Computed values

crystal, space group, system, theory, remark, result
CdZnAs8, P-1, -, BEEF-vdW, -, "near-Fermi-level density of states (DOS, window half-width ≈ 0.4 eV) 0.113 states/eV per atom"
ZnAuTi4, P4/mmm, -, PET-OMat-S (machine-learned potential), -, lowest optical phonon frequency at Γ (imaginary shown as negative) 78.64 cm^-1
Y3Mg5, Cmmm, "neutral Mg monovacancy (V_Mg) (site 2 of 3), 32-atom cell, Y-rich", GGA-PBEsol, -, formation energy 1.3 eV
IrCuS2, R-3m, "(11-20) surface plane, 7.1 Å film", optB86b-vdW, -, electron affinity 5.1 eV
AgAu2I4, C2, -, GGA-PBEsol, -, calculated electronic band gap 0.0 eV
BSi2As, I-42d, "(1 1 0) surface plane, 3.6 Å film", HSE, doubtful: it includes the strain energy of another functional's geometry, surface energy γ 1.3 J/m^2
Ge2Si3, C2/c, "(0 0 1) surface plane, 6.2 Å film, hydrogen-capped", r²SCAN, -, electron affinity 3.0 eV
SnTi4PN2, P-6m2, "(11-20) surface plane, 4.7 Å film", HSE, doubtful: it includes the strain energy of another functional's geometry, surface energy γ 1.7 J/m^2